Computed values

Within a mean-field microkinetic model on r2SCAN+rVV10//rev-vdW-DF2 (worse than guessing on published processes), the (EtCp)Ir(CHD)/HCOOH thermal ALD process for Ir on Ir(100) (doses: 10 Pa for 2 s then 100 Pa for 10 s, with 5 s purges, chd: 1,3-cyclohexadiene) (remark: this model missed its lab check; the model has no sink for the precursor's carbon, so any that stays limits growth; no growth of Ir, with solid C favoured; that may be false, as this functional puts deposition too far uphill) is found to have a net Ir gain per ALD cycle at a substrate temperature of 100 °C of 0.00 atoms/nm², a net Ir gain per ALD cycle at a substrate temperature of 200 °C of 0.00 atoms/nm², a net Ir gain per ALD cycle at a substrate temperature of 300 °C of 0.00 atoms/nm² and a net Ir gain per ALD cycle at a substrate temperature of 400 °C of 0.017 atoms/nm².